Simulation summary

manganese(II) molybdate in F-43m, No. 216 by HSE06 → calculated bandgap energy 4.15 eV
HfAsPS2 in P3m1, No. 156 by r²SCAN+rVV10 → average volume per atom 22.7 Å^3/atom
CaCrSiO5 in C2/c, No. 15 by r²SCAN → shear elastic modulus 76 GPa, modulus of elasticity in tension 194 GPa
Tl2Ag3InTe4 in Pmn21, No. 31 by PBEsol → ρ 7.85 g cm⁻³